Simulation summary

Calculations on TaNbMo2P4 (space group Amm2) with PBEsol yield a calculated band gap of 0.0 eV.